DFT results

At the PET-OMat-S+D3(BJ) (machine-learned potential) level, Ga7NP3As3 (space group R3m) shows a lowest zone-center optical phonon frequency (negative if imaginary) of 36.33 cm^-1.
According to PET-OMat-S (machine-learned potential), MnPbAl2 (space group I4/mmm) has a lowest zone-center optical phonon frequency (negative if imaginary) of -39.38 cm^-1.